r2SCAN on HSE06 geometries run on α-aluminium oxide, missing oxygen atom complexed with a substitutional nitrogen impurity at the oxygen site, charge 0, spin 1/2, about C1 symmetry, nucleus: Al with 5 O at 1.84 to 1.94 Å, 3.39 Å from the atom with the most spin (remark: the isotropic part lacks core polarization) finished: isotropic component of the aluminum-27 hyperfine interaction = 186 MHz, ²⁷Al anisotropic hyperfine constant b (A∥ = a + 2b) = 14.0 MHz